{"compound": "Ir2Co3Ag", "space_group": "No. 156", "system": "(11-20) slab, 8.0 Å slab", "method": "HSE06 hybrid DFT", "calculated E_gap [eV]": 0.00}